First-principles data

At the HSE06 level, a sheet of Bi2Sb2S3Te3 shows a CBM depth below vacuum of 4.87 eV. At the PBEsol level, monoclinic Ca2Sr3Ba4 (C2/m, monoclinic) (remark: without LO-TO splitting) shows a maximum zone-center phonon frequency (no LO-TO splitting) of 117 1/cm. According to LDA, a neutral indium vacancy defect (next to 2 As and 2 P) in monoclinic In5P2As2Sb (Cm, monoclinic) (30-atom cell, μ_i = μ_i(pure element)) (remark: doubtful: it includes the strain energy of another functional's geometry) has a defect formation enthalpy ΔH_f of 3.80 eV. According to OFR2, a neutral In vacancy (next to 10 In and 2 Sn) in In5Sn (R32) (24-atom cell) (remark: doubtful) has a density of states within about 0.4 eV of the Fermi energy of 0.540 states/eV per atom. According to PBEsol, hexagonal Sn2Zn4Sc3 (P-62m, hexagonal) has a formation enthalpy of -0.47 eV atom⁻¹. At the LDA level, the (010) monoclinic YLa5As6 surface (C2/m, monoclinic) (6.4 Å slab) shows a vacuum work function of 3.43 eV. At the HSE06 level, a neutral native strontium interstitial in tetragonal Ti2CaSrN4 (P4mm, tetragonal) (32-atom cell, μ_i = μ_i(pure element)) (remark: doubtful: it includes the strain energy of another functional's geometry) shows a defect formation enthalpy ΔH_f of 5.03 eV. According to r2SCAN, a neutral hafnium vacancy defect (site 1 of 2) in rhombohedral ZrHf2N2 (R3m, rhombohedral) (35 atoms per supercell) (remark: doubtful: the average over energy may be far from the value at the Fermi level itself, and can even change the other way) has a density of states within about 0.4 eV of the Fermi energy of 0.515 states/eV per atom. According to PET-MAD-S 1.6 (machine-learned potential), YAgSSe (R-3m) has an elastic tensor component C44 of 21.20 GPa, a Poisson's ratio (Hill) of 0.401, a longitudinal wave speed c_L in a polycrystal of 3.983 km s⁻¹, a polycrystalline transverse sound velocity of 1.618 km s⁻¹ and a θ_D from the mean sound velocity of 190.5 K. At the PBEsol level, Li2MgZnN2 (R3m) shows an electron effective mass m* of 0.19 m_0. At the r2SCAN level, tetragonal CuTiHf (P4/mmm, tetragonal) shows a unit-cell edge length a of 3.066 Å, a lattice parameter c of 10.77 Å, a crystal density of 9.511 g/cm3, a mean nearest-neighbour distance of 2.758 Å and a shortest interatomic distance d_min of 2.699 Å. According to r2SCAN+D3(BJ), a sheet of monoclinic PtSn4S5Se5 (Cm, monoclinic) (2-layer stack) (remark: doubtful) has a CBM depth below vacuum of 5.07 eV. At the PBEsol level, the (001) monoclinic CoRh4 surface (C2/m, monoclinic) (5.6 Å slab) shows a density of states within about 0.2 eV of the Fermi energy of 1.996 states/eV per atom, a degree of spin polarisation around E_F of -1.39 % and a largest on-site spin moment of 1.520 Bohr magnetons. At the HSE06 level, the (100) orthorhombic RhRu3 surface (Imm2, orthorhombic) (4.0 Å slab) shows a calculated band-gap energy of 0.00 eV. According to r2SCAN+SOC, sulfur at the tellurium position in rhombohedral Sc2TeSe (R3m, rhombohedral) (site fraction 1/7) (remark: doubtful: it includes the strain energy of another functional's geometry) has a substitution energy of -0.97 eV. At the PBEsol level, W substituting for V (13-fold site) in V3Pd2 (I4/mmm) (1 in 15) shows a substitution energy of 0.49 eV. At the PBEsol level, the (110) surface of Ta5Cr (C2/m) (9.1 Å film) shows a surface energy of 2.95 J/m^2. According to r2SCAN, orthorhombic SnAu3 (Cmcm, orthorhombic) has a formation enthalpy of -0.01 eV atom⁻¹. At the AM05 level, the (010) orthorhombic Al4Ni2HfY surface (Amm2, orthorhombic) (4.1 Å slab) shows a density of states within about 0.2 eV of the Fermi energy of 0.828 states/eV per atom. At the HSE06 level, triclinic Zn7CdSeTe7 (P1, triclinic) shows a calculated largest eigenvalue gap in the neighborhood of the Fermi level of 1.845 eV and a calculated energy separation between the highest filled and lowest empty states of 1.845 eV. At the r2SCAN level, TiFeO4 (I-4m2) shows a unit-cell edge length a of 3.782 Å and a lattice parameter c of 9.235 Å. According to PET-OMat-S (machine-learned potential), rhombohedral La8GeSe4S3 (R-3m, rhombohedral) has a Voigt–Reuss–Hill shear modulus of 32.63 GPa, an isotropic Young's modulus in the Voigt–Reuss–Hill (VRH) scheme of 84.31 GPa, an elastic tensor component C11 of 109.3 GPa, an elastic tensor component C12 of 38.14 GPa, an elastic tensor component C13 of 55.37 GPa and an elastic tensor component C33 of 91.74 GPa. At the PBEsol+DMFT level, tetragonal RhRuSrSi2 (I-4m2, tetragonal) shows a calculated band-gap energy of 0.00 eV. According to r2SCAN, a neutral tungsten vacancy defect in tetragonal WTa2ZrC4 (I-4m2, tetragonal) (32 atoms per supercell) has an average outward displacement of the defect's nearest neighbors of 0.091 Å and a largest displacement of a host atom of 0.115 Å. At the PBEsol level, the (11-20) trigonal Ni2Co3Fe surface (P3m1, trigonal) (6.1 Å slab) shows a vacuum work function of 4.50 eV. According to PBEsol+DMFT, tetragonal PtCo2W (I-4m2, tetragonal) has a highest long-lived on-site d-electron moment in the paramagnetic (PM) phase of 0.557 Bohr magnetons, a highest instantaneous on-site magnetic moment of the d electrons of 1.525 Bohr magnetons and a mass enhancement m*/m of 1.674. According to LDA, hexagonal Mn3Ge (P63/mmc, hexagonal) has a density of states within about 0.4 eV of the Fermi energy of 1.297 states/eV per atom, a degree of spin polarisation around E_F of 39.93 % and a largest on-site spin moment of 1.213 Bohr magnetons. In experiments on it, the ordered moment is 2 μB (hexagonal, for Mn, neutron diffraction). According to r2SCAN, tin at the bismuth position in tetragonal BiBa2 (I4/mmm, tetragonal) (site fraction 1/10) has a unit-cell edge length a of 5.337 Å, a lattice parameter c of 19.21 Å, a mean dopant-site bond length (CN = 9) of 3.705 Å and a ΔV_atom/V_atom of 0.281 %. At the r2SCAN+SOC level, the (110) tetragonal In2AgCa3 surface (P4/mmm, tetragonal) (7.8 Å slab) shows a vacuum work function of 3.31 eV. At the PBEsol level, copper at the cobalt position in tetragonal In5Co (I4/mcm, tetragonal) (site fraction 1/4) (remark: doubtful) shows a substitution energy of -0.12 eV. At the r2SCAN level, Se substituting for S (site 4 of 4) in In3GaS4 (Pm) (1 in 16) shows a substitution energy of 0.24 eV. At the r2SCAN level, the (100) surface of In5PAs2Sb2 (Imm2) (6.6 Å film) shows a calculated direct gap E_g,dir of 0.810 eV.